Simulation summary

amorphous Nb53Ba27Si20 oxide / r2SCAN+rVV10 (remark: a learned potential made the glass; this method failed its lab check; its conductivities tend to be low) / Allen–Feldman (AF) thermal conductivity at T = 300 K 0.562 W/mK / coefficient of thermal diffusivity at 300 K 0.288 mm²/s
glassy Si23Te51Se26 (at.%) / r2SCAN+rVV10 (remark: a learned potential made the glass; this method failed its lab check; its conductivities tend to be low) / Allen–Feldman (AF) thermal conductivity at T = 300 K 0.115 W/mK / coefficient of thermal diffusivity at 300 K 0.102 mm²/s
glassy (PbO)0.545(Nb2O5)0.164(HfO2)0.242(Bi2O3)0.048 / r2SCAN+rVV10 (remark: a learned potential made the glass; this method failed its lab check; its conductivities tend to be low) / Allen–Feldman (AF) thermal conductivity at T = 300 K 0.514 W/mK / coefficient of thermal diffusivity at 300 K 0.247 mm²/s
glassy (Al2O3)0.852(ZrO2)0.148 / r2SCAN+rVV10 (remark: a learned potential made the glass; this method failed its lab check; its conductivities tend to be low) / Allen–Feldman (AF) thermal conductivity at T = 300 K 1.46 W/mK / coefficient of thermal diffusivity at 300 K 0.584 mm²/s
glassy Zr0.76Si0.24O1.172N0.552 / r2SCAN+rVV10 (remark: a learned potential made the glass; this method failed its lab check; its conductivities tend to be low) / Allen–Feldman (AF) thermal conductivity at T = 300 K 0.954 W/mK / coefficient of thermal diffusivity at 300 K 0.405 mm²/s
glassy Si0.81Ca0.19O1.455N0.237 / r2SCAN+rVV10 (remark: a learned potential made the glass; this method failed its lab check; its conductivities tend to be low) / Allen–Feldman (AF) thermal conductivity at T = 300 K 0.866 W/mK / coefficient of thermal diffusivity at 300 K 0.464 mm²/s
glassy (ZrO2)0.444(HfO2)0.321(Nb2O5)0.142(Y2O3)0.093 / r2SCAN+rVV10 (remark: a learned potential made the glass; this method failed its lab check; its conductivities tend to be low) / Allen–Feldman (AF) thermal conductivity at T = 300 K 0.932 W/mK / coefficient of thermal diffusivity at 300 K 0.369 mm²/s
glassy (Ta2O5)0.6(La2O3)0.23(Al2O3)0.17 / r2SCAN+rVV10 (remark: a learned potential made the glass; this method failed its lab check; its conductivities tend to be low) / Allen–Feldman (AF) thermal conductivity at T = 300 K 0.686 W/mK / coefficient of thermal diffusivity at 300 K 0.306 mm²/s
glassy (La2O3)0.504(Al2O3)0.176(HfO2)0.319 / r2SCAN+rVV10 (remark: a learned potential made the glass; this method failed its lab check; its conductivities tend to be low) / Allen–Feldman (AF) thermal conductivity at T = 300 K 0.734 W/mK / coefficient of thermal diffusivity at 300 K 0.335 mm²/s
glassy Si45N21C18H16 (mass density 2.093 g cm⁻³) / r2SCAN+rVV10 (remark: a learned potential made the glass; this method failed its lab check; its conductivities tend to be low) / Allen–Feldman (AF) thermal conductivity at T = 300 K 0.722 W/mK / coefficient of thermal diffusivity at 300 K 0.444 mm²/s
glassy Si0.59Mg0.28Zr0.08Y0.05O1.34N0.237 / r2SCAN+rVV10 (remark: a learned potential made the glass; this method failed its lab check; its conductivities tend to be low) / Allen–Feldman (AF) thermal conductivity at T = 300 K 0.969 W/mK / coefficient of thermal diffusivity at 300 K 0.452 mm²/s
glassy (HfO2)0.91(TeO2)0.09 / r2SCAN+rVV10 (remark: a learned potential made the glass; this method failed its lab check; its conductivities tend to be low) / Allen–Feldman (AF) thermal conductivity at T = 300 K 0.795 W/mK / coefficient of thermal diffusivity at 300 K 0.322 mm²/s
amorphous Si47N25H19C9 at 2.020 g/cm³ / r2SCAN+rVV10 (remark: a learned potential made the glass; this method failed its lab check; its conductivities tend to be low) / Allen–Feldman (AF) thermal conductivity at T = 300 K 0.644 W/mK / coefficient of thermal diffusivity at 300 K 0.404 mm²/s
glassy Ge30P10Te18Se42 (at.%) / r2SCAN+rVV10 (remark: a learned potential made the glass; this method failed its lab check; its conductivities tend to be low) / Allen–Feldman (AF) thermal conductivity at T = 300 K 0.148 W/mK / coefficient of thermal diffusivity at 300 K 0.112 mm²/s
glassy (Al2O3)0.252(Nb2O5)0.073(TeO2)0.675 / r2SCAN+rVV10 (remark: a learned potential made the glass; this method failed its lab check; its conductivities tend to be low) / Allen–Feldman (AF) thermal conductivity at T = 300 K 0.627 W/mK / coefficient of thermal diffusivity at 300 K 0.296 mm²/s
glassy Ga26S74 (at.%) / r2SCAN+rVV10 (remark: a learned potential made the glass; this method failed its lab check; its conductivities tend to be low) / Allen–Feldman (AF) thermal conductivity at T = 300 K 0.199 W/mK / coefficient of thermal diffusivity at 300 K 0.135 mm²/s